Calculated properties

DD-PBE0 on HSE06 geometries run on silicon, substitutional tellurium, charge +1, spin 1/2, about Td symmetry, nucleus: Si with 4 Si at 2.35 to 2.36 Å, 3.87 Å from the atom with the most spin, mean of 12 alike (remark: probably depends on the cell's size; sensitive to the k-mesh) finished: integrated spin magnetization in the atom's Voronoi volume = 0.008 electrons
r2SCAN on HSE06 geometries run on HfO2 (Pca21), N on O's site next to a vacancy of O, charge 0, spin 1/2, on the O site with 3 Hf at a mean 2.10 Å and the O site with 4 Hf at a mean 2.18 Å, about C1 symmetry, nucleus: Hf with 5 O at 2.03 to 2.24 Å and 1 N at 2.07 Å, 3.94 Å from the atom with the most spin (remark: the electron may be partly the host's own) finished: integrated spin magnetization in the atom's Voronoi volume = 0.133 electrons
DD-PBE0 on HSE06 geometries run on alpha-quartz silica, silicon-site chromium, charge -2, spin 2, about C2 symmetry, nucleus: Si with 4 O at 1.55 to 1.65 Å, 3.12 Å from the atom with the most spin, mean of 2 alike finished: integrated spin magnetization in the atom's Voronoi volume = 0.004 electrons
DFT-HSE06 run on beta-silicon nitride, nitrogen self-interstitial, charge -2, spin 1/2, about C1 symmetry, nucleus: Si with 5 N at 1.76 to 1.86 Å, 1.76 Å from the atom with the most spin (remark: this charge is never the stable one) finished: integrated spin magnetization in the atom's Voronoi volume = -0.009 electrons, net s-electron spin within the atom's projector augmented-wave sphere = -0.003 electrons, p-projected spin magnetization within the atom's PAW sphere = -0.005 electrons
DD-PBE0 on HSE06 geometries run on zinc-blende SiGe (F-43m), vacancy of Ge next to interstitial F, an ordered alloy, charge -2, spin 1/2, about Cs symmetry, nucleus: Si with 4 Ge at 2.40 to 2.42 Å, 6.27 Å from the atom with the most spin, mean of 2 alike finished: integrated spin magnetization in the atom's Voronoi volume = 0.017 electrons
PBEsol on HSE06 geometries run on 4H-silicon carbide, silicon-site aluminum paired with a hydrogen interstitial, 4H polytype, charge -1, spin 1/2, on the quasi-cubic site of Si, about Cs symmetry, nucleus: Si with 4 C at 1.89 to 1.91 Å and 1 H at 2.02 Å, 2.02 Å from the atom with the most spin (remark: this charge is never the stable one) finished: integrated spin magnetization in the atom's Voronoi volume = 0.019 electrons
DD-PBE0 on HSE06 geometries run on HfSiO4 (I41/amd), Ge on Hf's site, charge -1, spin 1/2, about C2v symmetry, nucleus: Ge with 6 O at 2.07 to 2.20 Å, part of the defect and with the most spin (remark: this charge is never the stable one) finished: integrated spin magnetization in the atom's Voronoi volume = 0.460 electrons
PBEsol on HSE06 geometries run on HZO (Pc), zirconium-site aluminum, polar orthorhombic phase, Hf and Zr in alternate (001) planes, charge 0, spin 1/2, about C1 symmetry, nucleus: Hf with 7 O at 2.01 to 2.35 Å, 2.35 Å from the atom with the most spin (remark: a lower, rearranged state exists) finished: integrated spin magnetization in the atom's Voronoi volume = -0.006 electrons
PBEsol on HSE06 geometries run on aluminum nitride, nitrogen antisite on the aluminum site, charge +1, spin 1/2, about Cs symmetry, nucleus: Al with 4 N at 1.86 to 2.11 Å, 3.12 Å from the atom with the most spin finished: integrated spin magnetization in the atom's Voronoi volume = 0.018 electrons
r2SCAN on HSE06 geometries run on monoclinic gallium(III) oxide, gallium-site silicon paired with a gallium-site vacancy, charge -1, spin 1/2, on the Ga site with 4 O at a mean 1.84 Å and the Ga site with 4 O at a mean 1.84 Å, about Cs symmetry, nucleus: Si with 6 O at 1.74 to 1.86 Å, part of the defect, 3.82 Å from the atom with the most spin (remark: this charge is never the stable one) finished: integrated spin magnetization in the atom's Voronoi volume = -0.001 electrons
DFT-HSE06 run on disilicon dinitride oxide (Cmc2₁), nitrogen-site carbon paired with a hydrogen interstitial, charge -1, spin 1/2, about C1 symmetry, nucleus: Si with 1 O at 1.63 Å, 2 N at 1.73 to 1.75 Å and 1 C at 1.77 Å, 2.65 Å from the atom with the most spin (remark: this charge is never the stable one) finished: integrated spin magnetization in the atom's Voronoi volume = 0.028 electrons, net s-electron spin within the atom's projector augmented-wave sphere = -0.001 electrons, p-projected spin magnetization within the atom's PAW sphere = 0.004 electrons, atomic d spin population ρ_d (PAW sphere) = 0.009 electrons
DD-PBE0 on HSE06 geometries run on IGZO (P2/m), indium-site tungsten paired with a gallium-site vacancy, Ga and Zn ordered in rows, charge +1, spin 1/2, on the In site with 6 O at a mean 2.19 Å, about C1 symmetry, nucleus: W with 7 O at 1.79 to 2.41 Å, part of the defect, 4.52 Å from the atom with the most spin (remark: not fully relaxed) finished: integrated spin magnetization in the atom's Voronoi volume = 0.000 electrons